Simulation summary

- GaAlO3 in R32: r2SCAN Frohlich parameter (hole) 4.4, dimensionless Fröhlich coupling strength for conduction electrons 1.5
- beta-PbO in Pbcm: r2SCAN Frohlich parameter (hole) 6.1, dimensionless Fröhlich coupling strength for conduction electrons 1.3
- orthorhombic Ti3O3N2 in #63: r2SCAN Frohlich parameter (hole) 1.2, dimensionless Fröhlich coupling strength for conduction electrons 1.5
- Co3InSnS2 in R-3m: r2SCAN Frohlich parameter (hole) 0.37, dimensionless Fröhlich coupling strength for conduction electrons 0.61
- Cu2InGaS4 in I-4: r2SCAN Frohlich parameter (hole) 0.65, dimensionless Fröhlich coupling strength for conduction electrons 0.23
- tetragonal CuAl3As2Se2 in #115: r2SCAN Frohlich parameter (hole) 0.47, dimensionless Fröhlich coupling strength for conduction electrons 0.38
- orthorhombic SnO in #31: r2SCAN Frohlich parameter (hole) 1.2, dimensionless Fröhlich coupling strength for conduction electrons 0.72
- rhombohedral Li7TaO6 in #146: r2SCAN Frohlich parameter (hole) 4.4, dimensionless Fröhlich coupling strength for conduction electrons 6.1
- monoclinic Ba2Zn2AsPO in #8: r2SCAN Frohlich parameter (hole) 1.4, dimensionless Fröhlich coupling strength for conduction electrons 1.1
- 2H-MoS2 in P63/mmc: r2SCAN Frohlich parameter (hole) 0.0086, dimensionless Fröhlich coupling strength for conduction electrons 0.0098
- orthorhombic YF3: r2SCAN Frohlich parameter (hole) 15, dimensionless Fröhlich coupling strength for conduction electrons 8.7
- cubic MgO in #225: r2SCAN Frohlich parameter (hole) 4.0, dimensionless Fröhlich coupling strength for conduction electrons 1.7
- tetragonal ordered Hg0.5Cd0.5Te in #115: r2SCAN Frohlich parameter (hole) 0.64, dimensionless Fröhlich coupling strength for conduction electrons 0.19
- Bi2Al4O9 in Pbam: r2SCAN Frohlich parameter (hole) 4.0, dimensionless Fröhlich coupling strength for conduction electrons 2.0
- h-YInO3: r2SCAN Frohlich parameter (hole) 4.1, dimensionless Fröhlich coupling strength for conduction electrons 1.5
- SrZrO3 in Pnma: r2SCAN Frohlich parameter (hole) 7.5, dimensionless Fröhlich coupling strength for conduction electrons 2.6
- monoclinic Cu2Ga2TeS3 in #5: r2SCAN Frohlich parameter (hole) 0.38, dimensionless Fröhlich coupling strength for conduction electrons 0.20
- ilmenite-type ZnTiO3 in R-3: r2SCAN Frohlich parameter (hole) 2.5, dimensionless Fröhlich coupling strength for conduction electrons 4.0
- Mg3Nb6O11 in P-3m1: r2SCAN (remark: By 300 K the gap moves by over half of itself, which is too much for a theory of second order) Frohlich parameter (hole) 1.4, dimensionless Fröhlich coupling strength for conduction electrons 1.1
- rhombohedral BaSiO3 in #166: r2SCAN Frohlich parameter (hole) 4.5, dimensionless Fröhlich coupling strength for conduction electrons 2.1
- Sr2MgSb2 in Cmc21: r2SCAN Frohlich parameter (hole) 0.98, dimensionless Fröhlich coupling strength for conduction electrons 0.79
- AgInS2 in R-3m: r2SCAN Frohlich parameter (hole) 1.3, dimensionless Fröhlich coupling strength for conduction electrons 1.0
- orthorhombic ordered Mg0.75Hg0.25S in #31: r2SCAN Frohlich parameter (hole) 2.7, dimensionless Fröhlich coupling strength for conduction electrons 1.1
- rhombohedral NaSmTe2 in #166: r2SCAN Frohlich parameter (hole) 1.4, dimensionless Fröhlich coupling strength for conduction electrons 1.4
- orthorhombic Mg3WN4 in #31: r2SCAN Frohlich parameter (hole) 2.0, dimensionless Fröhlich coupling strength for conduction electrons 2.5
- monoclinic Mg3Nb2O8 in #12: r2SCAN Frohlich parameter (hole) 4.4, dimensionless Fröhlich coupling strength for conduction electrons 4.1
- Ag3P11 in Cm: r2SCAN Frohlich parameter (hole) 0.067, dimensionless Fröhlich coupling strength for conduction electrons 0.080
- TiO2-II in #60: r2SCAN Frohlich parameter (hole) 2.4, dimensionless Fröhlich coupling strength for conduction electrons 2.5
- chalcopyrite ZnSiP2 in I-42d: r2SCAN Frohlich parameter (hole) 0.17, dimensionless Fröhlich coupling strength for conduction electrons 0.17
- monoclinic Ag2In2TeSe3 in #5: r2SCAN Frohlich parameter (hole) 0.39, dimensionless Fröhlich coupling strength for conduction electrons 0.17
- sulvanite Cu3NbTe4 in #215: r2SCAN Frohlich parameter (hole) 0.079, dimensionless Fröhlich coupling strength for conduction electrons 0.12
- tetragonal CuBe2GaSe4 in #121: r2SCAN Frohlich parameter (hole) 0.51, dimensionless Fröhlich coupling strength for conduction electrons 0.42